Calculated properties

Cl at the (10-11)[1-210] symmetric tilt grain boundary in hcp Ru, one solute atom per 0.66 nm² by DFT-PBEsol (remark: the same calculation in r2SCAN missed its lab check) → solute segregation energy to the lowest-energy site from a substitutional site in bulk Ru (negative if bound) -0.71 eV